Computed values

1. alpha-quartz SiO2 (P3221), Mg on Si's site next to interstitial Na, charge 0, spin 1/2, about C1 symmetry, nucleus: O with 2 Si at 1.62 Å, 4.82 Å from the atom with the most spin: r2SCAN on HSE06 geometries ¹⁷O quadrupolar coupling constant CQ -5.03 MHz, net unpaired spin inside the atomic Voronoi polyhedron 0.017 electrons
2. F out-diffusion at the Pd(111) surface, the most weakly bound atom of an adsorbed layer of 5.0 F atoms/nm² (3 per cell), with the others left on the surface, from its most stable site 2.15 to 4.3 Å deep to that on the surface: RPBE + harmonic transition-state theory on rescaled rev-vdW-DF2 geometries and vibrations (remark: not checked against measurements; a host atom moved far off its site; the saddle leads to a state with a displaced host atom) log₁₀[k(200 °C)/s⁻¹] 7.5, log₁₀[k(300 °C)/s⁻¹] 8.5, log₁₀[k(400 °C)/s⁻¹] 9.2
3. 6-atom bismuth nucleus on the clean MgO(100) surface, unreacted on the surface: rev-vdW-DF2 (remark: the same calculation in r2SCAN+rVV10 missed its lab check; the flat form isn't level) energy of the heaped or upright form relative to the flat-lying form -1.55 eV
4. amorphous 2:1:3 indium-gallium-zinc oxide, Zn atom (bonded to 4 O at 1.88 to 2.09 Å), non-defective cell, melt-quench realization 4: DFT (r2SCAN) (remark: such values missed their lab check; a learned potential made the glass) ⁶⁷Zn NQCC (C_Q) -22.6 MHz, quadrupolar asymmetry parameter ηQ 0.49
5. hydroxylated m-HfO2(-111) (2.3 terminal OH nm⁻², 2.3 bridging OH nm⁻²), reaction O-H* + O-Mg(C5H5)* → (O)2Mg* + CpH (later ligand exchange; following O-H* + MgCp2 → O-Mg(C5H5)* + CpH; the grafted Mg is bonded to two O and one OH of the surface), slab area 1.31 nm² per cell: rev-vdW-DF2//r2SCAN+rVV10 (remark: r2SCAN+rVV10 missed its lab check on barriers) activation energy Ea 1.05 eV, reverse barrier from the adsorbed products 0.02 eV, overall barrier for reaction and desorption, taken as the largest uphill energy difference from any earlier to any later state 2.18 eV
6. clean (110) surface of molybdenum, band of the C-C stretch of CH3 bonded to C (mixed with the C-C stretch of C bonded to three C and Ru; the lower in wavenumber of 2 such; one mode per cell) at the reacting site after the step Ru(dmbd)(CO)3 → Ru(dmbd)(CO)2* + CO* (dmbd = 2,3-dimethylbutadiene), supercell cross-section 1.1 nm²: rev-vdW-DF2 (remark: such values missed their lab check in r2SCAN+rVV10; the product may have lower forms) harmonic frequency ω 711 1/cm
7. gallium zinc oxide (amorphous, 5 Ga per 1 Zn), Zn atom (bonded to 5 O; 3.90 Å from the defect) at an O vacancy (charge +2; the missing O was bonded to 3 Ga; nearest metals Ga at 2.6 Å, Ga at 2.7 Å, Ga at 2.8 Å, Ga at 3.0 Å and Ga at 3.4 Å): HSE06 on r2SCAN geometries (remark: such values missed their lab check; a learned potential made the glass) ⁶⁷Zn NQCC (C_Q) -20.7 MHz
8. amorphous 1:4:1 indium-gallium-zinc oxide, Ga atom (bonded to 5 O at 1.87 to 2.06 Å), non-defective cell, melt-quench realization 6: HSE06 on r2SCAN geometries (remark: such values missed their lab check; a learned potential made the glass) ⁷¹Ga QCC (C_Q) -11.9 MHz
9. indium gallium oxide (amorphous, 1 In per 1 Ga), O atom (bonded to 3 Ga; 2.24 Å from the defect) at interstitial H (charge -1; as a hydroxyl; nearest metals Ga at 2.3 Å, Ga at 2.6 Å, In at 2.6 Å, In at 2.9 Å and Ga at 3.1 Å): HSE06 on r2SCAN geometries (remark: such values missed their lab check; a learned potential made the glass; metals trap two of the electrons, and in HSE06 such forms are almost never as stable as charge +1; includes a lasting rearrangement of the glass) ¹⁷O quadrupolar coupling constant C_Q 6.46 MHz
10. initially bare Ru(0001), then modified (added O: 7.9 per nm²), recoil ejection of Ru from the surface, kick along the outward normal to the Ru atom, which has 9 Ru-Ru and 2 Ru-O bonds to the surface and lies 1.16 Å below the highest atom, 0.76 nm² cell at 0 K, one trajectory after a recoil of 11.2 eV: r2SCAN molecular dynamics maximum restoring force on the Ru atom 5.95 eV/Å, displacement of Ru along the outward surface normal at the maximum restoring force 0.49 Å, off-normal flight angle at the point of Ru escape 28 deg, lateral KE of the ejected Ru as it comes clear 0.09 eV, slab kinetic energy at the moment of Ru escape 0.90 eV, maximum substrate atom displacement at the moment of Ru escape 0.35 Å
11. initially clean Au(100) after adsorption of 3.0 F atoms per nm², reaction HF(g) → F(surface) + 1/2 H2(g), 1.34 nm^2 surface supercell: r2SCAN+rVV10 (remark: this method missed its lab check) average reaction energy from zero to this coverage 0.55 eV
12. non-crystalline Ga2O3, O atom (bonded to 4 Ga; 3.90 Å from the defect) at an O vacancy (charge +2; the missing O was bonded to 4 Ga; nearest metals Ga at 2.1 Å, Ga at 2.2 Å, Ga at 2.3 Å, Ga at 2.5 Å and Ga at 3.4 Å): DFT (r2SCAN) (remark: such values missed their lab check; a learned potential made the glass) ¹⁷O quadrupolar coupling constant C_Q 3.55 MHz, quadrupolar asymmetry parameter ηQ 0.72
13. vacant O site near the boundary between non-crystalline La2O3 and non-crystalline SiO2, d = 4.6 Å from interface 2 into a-SiO2, local coordination 2 × Si: DFT (r2SCAN) (remark: one site in one model; includes a wider rearrangement of the stack; not converged with the cell's size; the same calculation in HSE06 missed its lab check) spacing of the (q/q−1) and (q+1/q) charge transition levels, U_eff = ε(q/q−1) − ε(q+1/q), at q = 0 4.46 eV
14. Pd in place of one Rh atom in the top plane of the stepped Rh(211) surface: rev-vdW-DF2 (remark: this method missed its lab check on pure metals) ΔE_sub (Pd from Pd(s), Rh to Rh(s)) -0.41 eV, energy change on moving the impurity to this site from an equivalent site 4.5 Å below the surface -0.71 eV
15. sapphire (Al2O3), Ge–Cl defect pair (Ge_Al–Cl_O), charge +1, spin 1/2, about C1 symmetry, nucleus: O with 3 Al at 1.83 to 1.97 Å and 1 Ge at 2.01 Å, 2.01 Å from the atom with the most spin: DD-PBE0 on HSE06 geometries (remark: this charge is never the stable one) a_iso(¹⁷O) -135 MHz, ¹⁷O dipolar hyperfine coupling T (A∥ = a_iso + 2T) -22.3 MHz, ¹⁷O quadrupolar coupling constant CQ 2.51 MHz, net unpaired spin inside the atomic Voronoi polyhedron 0.132 electrons
16. gas-phase dissociative ionization e⁻ + Sn(dmae)2 → Sn(dmae) + dmae⁺ (rearranged) + 2 e⁻, dmae: 2-dimethylaminoethoxo: r2SCAN-D4//ωB97X-D3(BJ) (remark: not checked against measurements) 0 K thermochemical threshold energy 8.74 eV
17. hexagonal La2O3, Zr–N defect pair (Zr_La–N_O), charge +1, spin 1/2, on the O site with 6 La at a mean 2.73 Å, about C1 symmetry, nucleus: La with 6 O at 2.36 to 2.81 Å and 1 N at 2.64 Å, 2.64 Å from the atom with the most spin: PBEsol on HSE06 geometries (remark: this charge is never the stable one; the isotropic part lacks core polarization) isotropic part of the ¹³⁹La hyperfine tensor 106 MHz, lanthanum-139 axial hyperfine parameter b (with A∥ = a + 2b) 43.8 MHz
18. reactant complex of the gas-phase oxidative addition Rh(acac) + H2S → RhH(acac)(SH), triplet; acac: acetylacetonate: ωB97X-D3(BJ) Hirshfeld partial charge summed over the first reactant's atoms -0.15 e, fragment spin population of reactant 1 1.95
19. RuSi (Pm-3m, no. 221), migration of the Zn interstitial: PBEsol on r2SCAN geometries (remark: not checked against measurements) migration energy for three-dimensional diffusion 0.67 eV, formation energy of the highest transition state for Zn migration, referenced to bulk Zn 7.34 eV
20. interstitial H near the SiO2/Si(111) interface, 0.8 Å into the Si from interface 1, bonded to 2 Si at charge +1, bonded to 1 Si at charge -1: HISS (remark: one site in one model; a metastable level in HSE06; the same calculation in HSE06 missed its lab check) ε(+1/0) − E_VBM, Si 1.28 eV
21. NbSi2 (P6222), free-standing 0.97 nm diameter [10-10] nanowire, 42 atoms per repeat, as Nb14Si28: PBEsol on rescaled r2SCAN geometries (remark: this method missed its lab check on elements' work functions) work function Φ 4.23 eV
22. single Si adatom on Si(100)-(2×1), with one Cl on each dimer atom: rev-vdW-DF2 (remark: the same calculation in r2SCAN+rVV10 missed its lab check on barriers; the adatom is metastable, as it's lower once it enters or rearranges the surface; it may sink or react before it hops) adatom migration barrier for hopping in the most favorable direction 0.495 eV, Ea for hopping along the second-fastest diffusion direction 1.410 eV
23. amorphous Ga-Zn oxide (Ga:Zn = 1:1), O atom (bonded to 1 Ga and 3 Zn; 3.17 Å from the defect) at an O vacancy holding two H (charge 0; as two H on metals; the missing O was bonded to 1 Ga and 2 Zn; nearest metals Ga at 1.8 Å, Zn at 2.0 Å, Zn at 2.1 Å, Zn at 2.8 Å and Zn at 3.7 Å): DFT (r2SCAN) (remark: not checked against measurements; a learned potential made the glass; with the core hole its sign may differ) O 1s binding energy shift in the initial-state approximation, relative to the O mean in the pristine film -0.25 eV, initial-state oxygen 1s core-electron binding energy minus that of the same atom without the defect 0.08 eV
24. ZnTe, H–Al defect pair (H_i–Al_Zn), charge 0, C3v symmetry, atom: the defect's Al, with 1 H and 4 Te as neighbours: DFT (r2SCAN) highest local vibrational mode (LVM) frequency with only this atom allowed to move 335 1/cm, Einstein wavenumber along the intermediate principal axis (all other atoms fixed) 304 1/cm, ν̃_E (softest axis, all other atoms fixed) 303 1/cm
25. (110) face of bare copper, ordered monolayer of the carboxylic acid C7H6O2 (R-COOH → RCOO* + ½ H2, R = phenyl), coverage 4.46 molecules nm⁻², 2 per surface cell: rev-vdW-DF2 (remark: this kind of calculation missed its lab check; such changes were mostly too negative; a thicker slab binds a little more weakly) work-function modification Δϕ due to the coating -0.52 eV
26. a bilayer of GaSe-type GaInTe2 (Te-Ga-In-Te from the bottom) in AbbA BccB stacking, sites lettered from the bottom, anions in capitals: DFT-LDA (remark: not checked against measurements) VBM relative to the vacuum level above -5.205 eV, conduction band edge with respect to the vacuum level above the slab -4.394 eV
27. Cd-doped wurtzite ZnS with Cd on 33.3% of cation sites, 0 GPa, Zn32Cd16S48 quasirandom supercell, single configuration, one polar domain: DFT (PBEsol) (remark: not checked against measurements) d33 3.8 pm/V, d31 -2.2 pm/V, d15 -5.8 pm/V, effective d33,f of a film clamped by its substrate, along c 2.15 pm/V
28. gaseous WF4(OH), name: tetrafluoro(hydroxo)tungsten: G0W0@ωB97X-D3(BJ)//ωB97X-D3(BJ) (remark: not checked against measurements) electron binding energy of occupied level 7, numbered downward from the highest with degenerate levels taken together 15.1 eV, electron binding energy of occupied level 8, numbered downward from the highest with degenerate levels taken together 15.4 eV, electron binding energy of occupied level 9, numbered downward from the highest with degenerate levels taken together 15.8 eV, electron binding energy of occupied level 10, numbered downward from the highest with degenerate levels taken together 16.5 eV, electron binding energy of occupied level 11, numbered downward from the highest with degenerate levels taken together 16.9 eV, electron binding energy of occupied level 12, numbered downward from the highest with degenerate levels taken together 17.4 eV
29. InN(000-1) with adsorbed H, reaction GeH4(g) + H* → GeH3* + H2(g) (exchange with a surface group; the molecule's H atom bonds to the surface group's H atom, and the rest of the molecule stays on the surface) at a surface N atom, H on 3 of every 4 surface atoms, 1.30 nm² slab cell: r2SCAN+rVV10 (remark: not checked against measurements) reactant adsorption energy (negative if bound) -0.31 eV, reaction energy with both reactants and products at infinite separation 0.14 eV, E(adsorbed products) − E(separated reactants), before desorption 0.04 eV, desorption energy of the gaseous product 0.11 eV
30. gas-phase dissociative ionization e⁻ + As(NHMe)3 → As(NHMe)2⁺ + NHMe + 2 e⁻: B2GP-PLYP-D3(BJ)//ωB97X-D3(BJ) (remark: not checked against measurements) 0 K thermochemical threshold energy 8.55 eV
31. amorphous 1:1:2 indium-gallium-zinc oxide, O atom (neighbours Ga at 1.86 Å (which has 3 O), Zn at 2.01 Å (4 O), Zn at 2.04 Å (4 O), Zn at 2.06 Å (4 O); H at 2.14 Å; 2.14 Å from the defect) at an O vacancy with one H 3.4 Å away (charge 0; as H on metal; the missing O was bonded to 2 Ga and 1 Zn; the metals nearest to the vacant site are Ga at 1.3 Å, Ga at 2.0 Å, Zn at 2.6 Å, Zn at 3.1 Å and Zn at 3.4 Å): HSE06 on r2SCAN geometries (remark: a learned potential made the glass; this form is never the stable one in HSE06) s contribution to the local spin moment in the PAW sphere 0.005 electrons, p contribution to the atom's net spin in its projector augmented-wave (PAW) sphere 0.063 electrons
32. wurtzite ZnO (P63mc), Ag on Zn's site next to Li on Zn's site, charge 0, spin 1, about Cs symmetry, nucleus: Zn with 4 O at 1.95 to 2.01 Å, 3.26 Å from the atom with the most spin: hybrid DFT (HSE06) CQ(⁶⁷Zn) 12.7 MHz, electric field gradient asymmetry parameter 0.24, net unpaired spin inside the atomic Voronoi polyhedron 0.004 electrons, atomic s spin population ρs (PAW sphere) -0.003 electrons, l = 1 component of the spin population in the atom's PAW sphere -0.002 electrons, d-orbital spin population in the atom's PAW sphere 0.009 electrons